Calculated properties

| crystal | space group | system | functional | electronic DOS in a window of about ±0.4 eV centered on the Fermi energy [states/eV per atom] | spin polarization around the Fermi energy [%] | largest local magnetic moment (spin contribution) [μB] |
|---|---|---|---|---|---|---|
| tetragonal CuNiPd | I4mm, #107 | neutral vacancy on the Cu sublattice, 27-atom supercell | r²SCAN | 0.947 | -61.70 | 0.841 |